According to HSE06, Cs4K3RbHg4Te4 [P222, #16] has a ρ of 5.002 g/cm3, a mean nearest-neighbour distance of 3.712 Å, an a-axis lattice constant of 8.769 Å, a lattice constant b of 8.781 Å, a cell parameter along the c axis of 8.826 Å and a mean bond length at the Rb site for 8-fold coordination of 3.690 Å.